Calculated properties

Compound & Symmetry & Theory & Frequency of the lowest Γ-point optical mode (negative values denote imaginary frequencies) [1/cm] \\
\hline
β-MoB & Cmcm, #63 & PBEsol & 205.2 \\
WVSi2C4 & P3m1, #156 & SevenNet-0 (machine-learned potential) & 51.03 \\
SiO2 & I4/m, #87 & PBEsol & 229.3 \\
Ta2Au2In & I4/mmm, #139 & PET-OMAD-S (machine-learned potential) & 68.13 \\